{"formula": "gaseous Zn(dmp)2⁺", "case": "doublet, cation of: bis(3-dimethylaminopropyl)zinc", "xc": "ωB97X-D3(BJ)", "maximum bond angle θ(C-Zn-N) [°]": 145, "angle N-Zn-N [°]": 117}